Calculated properties

Task: estimate the ωB97M-V/C-PCM//B3LYP-D4 result for the Ge(SiH3)3-H cluster modelling SiGe, with its Ge-H bond oxidized by H2O2 + F⁻ in aqueous solution (3 further explicit waters, etchant at 1 mol/L, its parts already together, one-step oxidation) (remark: this method missed its lab check; the change with temperature is unreliable; B3LYP-D4 and ωB97M-V disagree, so the saddle may be misplaced; probably too high, as this functional overestimates saddles with a long O-O bond; ωB97M-V's barriers for Ge and SiGe are far above those from measured etch rates).
Answer: decadic logarithm of the Eyring–Polanyi rate per bond in s⁻¹ at 80 °C with the pre-formed etchant complex at 1 mol dm⁻³ -12.5